Simulation summary

YScO3 (yttrium scandate) in R3c was studied in r²SCAN, where its volume per atom equals 12.8 Å3/atom. Pb2ZnF6 in P21/c was studied in HSE, where its volume per atom equals 14.9 Å3/atom. CuBr2Cl4 in P-1 was studied in GGA-PBE, where its volume per atom equals 38.6 Å3/atom. Within r²SCAN+U, Cs2RbVCl6 in P-1 is found to have a total magnetic moment per atom of 0.20 μ_B/atom.